At the TASK level, In replacing Al near the interface of an amorphous Al₂O₃ layer on amorphous InGaZn₄O₇ (5.1 Å into the amorphous Al2O3 from interface 2, at a site bonded to 5 O) (remark: one site in one model; shallow levels aren't counted) shows a stable charge state across the a-InGaZn₄O₇ band gap of 0.00 e.